At the HSE06 level, monoclinic Cd3Pb5Se4Sn2Te6 (C2, monoclinic) (remark: doubtful: it includes the strain energy of another functional's geometry) shows an energy of mixing from Pb4SnSe2Te3 and Cd4SnSe2Te3 in the Imm2 structure of 12.99 meV/atom.